* rock-salt zirconium nitride [Fm-3m]: DFT (PBEsol) (remark: not checked against measurements) squared Drude plasma energy 79.6 eV²
* molybdenum phosphide (MoP) [P-6m2]: PBEsol + non-self-consistent spin-orbit coupling on rescaled r²SCAN geometries (remark: not checked against measurements) area-normalised bulk conductance in the ballistic limit ([2-1-10] direction, 300 K) 0.627 ×10¹⁵ S/m²